Simulation summary

We ran HSE06 on r2SCAN geometries on a Ga atom (bonded to 4 O; 3.96 Å from the defect) at interstitial H (charge -1; as a hydroxyl; nearest metals Zn at 2.5 Å, Ga at 2.7 Å, Zn at 2.7 Å, In at 2.8 Å and Zn at 2.8 Å) in am-InGaZnO4 (remark: such values missed their lab check; a learned potential made the glass; metals trap two of the electrons, and in HSE06 such forms are almost never as stable as charge +1; includes a lasting rearrangement of the glass) and found that its ⁷¹Ga quadrupolar coupling constant C_Q is 17.6 MHz.